compound & symmetry & system & method & remark & surface energy σ [J/m^2] \\
\hline
Cd$_{3}$Mg$_{2}$Se$_{2}$Te$_{3}$(010) & Imm2, no. 44 & 4.5 Å thick layer & r2SCAN+rVV10 & doubtful: it includes the strain energy of another functional's geometry & 0.39 \\